First-principles data

1. monoclinic Ag6InNi3Sb (Cm): r2SCAN (remark: doubtful: it includes the strain energy of another functional's geometry) energy of mixing from Ni3Ag6In2 and Ni3Ag6Sb2 in the C2/m structure -0.553 meV/atom